With BEEF-vdW, we obtain for the monoclinic FeMgF4 (001) surface [C2/c, no. 15] (7.1 Å thin film) an ionization energy of 5.25 eV.
Calculations on the (010) surface of Rb3LuF6 [C2/m] (9.9 Å film) with HISS yield an ionization energy of 9.53 eV.
With r²SCAN, we obtain for rhombohedral PrC3O6H3 [R3m, no. 160] a highest spin magnetic moment among all atomic sites of 1.936 Bohr magnetons.
Calculations on the V_As^0 defect (next to 3 Sc and 3 Y) in rhombohedral Sc3Y5As8 [R-3m, no. 166] (32-atom supercell, elemental reference states) with GGA-PBEsol yield an E_f of 3.15 eV.
With r2SCAN+rVV10, we obtain for the Ni_Pd defect (site 2 of 3) in orthorhombic SnPd4Ba2Sb3 [C222, no. 21] (1 out of 12) a DOS within ~0.4 eV of E_F of 0.502 states/eV per atom.
With GGA-PBEsol, we obtain for the orthorhombic AuTiHfN (001) surface [Cmcm, no. 63] (4.3 Å thin film) a γ_surf of 1.83 J/m^2.
Calculations on the O_i^0 defect in rhombohedral Hf4C3S [R-3m, no. 166] (32-atom supercell, elemental reference states) with optPBE-vdW (remark: doubtful: it includes the strain energy of another functional's geometry) yield an E_f of -0.76 eV.
Calculations on Ag substituting for Cu (12-fold site) in Cu7Al6 [R-3m] (1 in 28) with r²SCAN yield a lattice constant a of 4.912 Å, a lattice constant c of 25.27 Å, an average distance from the dopant site to its 12 nearest neighbors of 2.696 Å and a relative change in volume per atom of 1.319 %.
Calculations on the rhombohedral ZnK4Sb2 (11-20) surface [R-3m, no. 166] (8.9 Å thin film) with HSE yield a calculated E_g^dir of 0.851 eV.
Calculations on a (010) film of Ni3AsS (about 13 Å thick (on the ordered crystal's own axes), with O for the outermost S) with HSE yield a calculated bandgap energy of 0.00 eV.
Calculations on the Fe_Zn defect (site 4 of 4) in trigonal Zn2HgSe3 [P3m1, no. 156] (1 out of 12) with MACE-MPA-0 (machine-learned potential) yield a ΔE_sub of 1.52 eV.
Calculations on cubic CrCs3F6 [Fm-3m, no. 225] with GGA-PBEsol yield a net magnetic moment μ of 0.30 μB per atom.
Calculations on orthorhombic Sc2SbSe [Pnma, no. 62] with GGA-PBEsol yield an elastic Debye temperature θ_D of 342.6 K.
Calculations on the orthorhombic Co2RhSc3Ge3 (010) surface [Amm2, no. 38] (11.0 Å thin film) with HSE (remark: doubtful: it includes the strain energy of another functional's geometry) yield a γ_surf of 2.19 J/m^2.
Calculations on monoclinic Zn2Pd3AgCa4 [C2, no. 5] with PET-OMat-S (machine-learned potential) yield a mean atomic volume of 22.4 Å3/atom.
With HSE, we obtain for Pt6CuAgZn [Fmm2] a DOS within ~0.4 eV of E_F of 0.559 states/eV per atom and a ΔH_mix relative to Pt6Cu2Zn (Fmmm) and Pt6Ag2Zn (Fmmm) of 12.51 meV per atom.